cubic In₂O₃, mercury at the indium position, charge 0, spin 1/2, on the In site with 6 O at a mean 2.19 Å, about C2 symmetry, nucleus: In with 6 O at 2.12 to 2.23 Å, 2.23 Å from the atom with the most spin, mean of 2 alike by DFT-HSE06 → quadrupole coupling eQVzz/h of ¹¹⁵In 119 MHz, field-gradient asymmetry η 0.80, net spin on the atom (in its Voronoi cell) -0.003 electrons, net s spin on the atom (in its PAW sphere) -0.002 electrons, net p spin on the atom (in its PAW sphere) -0.002 electrons